DFT results

## gamma-Au5Zn8 (I-43m)
r2SCAN results
enthalpy of formation: -0.18 eV atom⁻¹

## M-fergusonite NbPrO₄
HSE06 results
enthalpy of formation: -3.22 eV atom⁻¹